Calculated properties

Zr2GeSiS2 (P-4m2)
functional: PET-OMat-S (machine-learned potential)
volume: 17.5 Å³ per atom